Calculated properties

| compound | case | method | remark | quadrupole coupling C_Q of ¹⁷O [MHz] |
|---|---|---|---|---|
| amorphous form of InGaZnO4 | O atom (bonded to 2 In and 1 Ga; 2.86 Å from the defect) at an O vacancy (charge +2; the missing O was bonded to 2 In and 1 Ga; nearest metals Ga at 2.1 Å, In at 2.5 Å, In at 2.5 Å, Ga at 2.6 Å and Ga at 3.3 Å) | LAK on r2SCAN geometries | such values missed their lab check; a learned potential made the glass | 4.68 |